Within ωB97M-V//ωB97X-D3(BJ), gaseous MoCp(OMe)2 (name: (cyclopentadienyl)dimethoxomolybdenum) (remark: spin-contaminated) is found to have a C 2p share of the orbital emptied by vertical ionization of 9 %.
gaseous PdCp2 (name: bis(cyclopentadienyl)palladium) was studied in ωB97M-V//ωB97X-D3(BJ) (remark: a ground state's spin is unsure), where its C 2p share of the orbital emptied by vertical ionization equals 68 %, its Pd 4d share of the orbital emptied by vertical ionization equals 32 % and its root-mean-square radius of the orbital emptied by vertical ionization equals 2.2 Å.